## diffusion of the Ni self-interstitial along the metastable form of the coincidence interface of Si-terminated NiSi2(111) with N-terminated TiN(111), matched at 7:12 surface cells, rotated by 10.9°, TiN strained by -2.8% and -2.8%
DFT-PBEsol results
remark: the same calculation in r2SCAN missed its lab check; an idealized interface; the defect's lowest form includes an antisite, and might come apart; a path might leave an antisite behind; the clean interface may be only metastable
lowest-direction migration energy relative to bulk: 0.34 eV
migration barrier in the easiest direction minus the bulk's, plus the segregation energy: -1.89 eV

## diffusion of the Al interstitial or interstitialcy along the Σ7 (321)[-111] symmetric tilt grain boundary in diamond-cubic Si, charge +1
DFT-HSE06 results
remark: not checked against measurements; no finite-size charge correction; not relaxed in its magnetic state
lowest-direction migration energy relative to bulk: -0.36 eV

## diffusion of the Al self-interstitial along the Σ5 (210)[001] symmetric tilt grain boundary in CsCl-type RuAl
DFT-PBEsol results
remark: not checked against measurements; the defect's lowest form includes an antisite, and might come apart; a path might leave an antisite behind
lowest-direction migration energy relative to bulk: 1.00 eV
migration barrier in the easiest direction minus the bulk's, plus the segregation energy: -2.79 eV